Computed values

| Compound | Symmetry | System | Method | Remark | Result |
|---|---|---|---|---|---|
| copper aluminum silicide (CuAl₆Si₂) | P-62m | - | DFT-HSE06 | doubtful: it includes the strain energy of another functional's geometry | ΔEf 0.04 eV atom⁻¹ |
| copper cadmium aluminum selenide (CuCd₂AlSe₄) | I-42m | with the lattice vectors of CuZn₂AlSe₄ | DFT-r2SCAN | - | mean nearest-neighbor separation 2.385 Å; average distance from the Cd site to its 4 nearest neighbors 2.538 Å |